1. amorphous InGaZnO4 quenched at 3 K/ps, O atom (bonded to 2 In and 1 Ga at 1.85 to 2.21 Å), pristine structure from quench run 8: r2SCAN (remark: such values missed their lab check; a learned potential made the glass) NQCC C_Q for ¹⁷O 5.71 MHz, quadrupolar asymmetry parameter ηQ 0.23